According to LAK with a full core hole on r2SCAN geometries, an O atom (neighbours Ga at 1.90 Å (which has 5 O), Ga at 2.00 Å (5 O), In at 2.08 Å (6 O), In at 2.20 Å (6 O)) in amorphous indium-gallium oxide (1:1 In:Ga) (sample 6, generated by quenching, no defect introduced, smeared by 1 eV, energy axis anchored to the peak position measured for ZnO) (remark: such values missed their lab check; a learned potential made the glass) has a leading-edge position of the O K-edge XAS at σ_abs = 0.25 Mb of 532.51 eV, an E_centroid (O K-edge XAS, 528–548 eV) of 539.03 eV, an O K-edge NEXAFS peak position (1st of 3) of 534.5 eV, an O K-edge XAS peak position (peak 2 of 3) of 541.5 eV and an oxygen K-edge NEXAFS peak position (3rd peak out of 3) of 544.4 eV.